First-principles data

cesium hexafluoroaurate (CsAuF6) (R-3) / SOGGA11-X / theoretical smallest direct gap: 7.112 eV
LaCuSi (I-4m2) / MACE-MPA-0 (machine-learned potential) / formation energy: -0.6 eV/atom
ZrPt2Ni (P4/mmm) / PBEsol+DMFT / largest lasting moment of a d shell in the paramagnet: 0.038 μB / largest instantaneous moment of a d shell: 1.009 μB / mass enhancement of the quasiparticles: 1.169
alpha-tungsten(VI) oxide (P4/ncc), ε_biax = -2% in the (001) plane / DFT-r2SCAN / highest zone-centre vibration of the computed cell: 1084 cm⁻¹ / energy relative to the unstrained cell: 6.807 meV/atom / mean in-plane stress, positive in tension: -4.313 GPa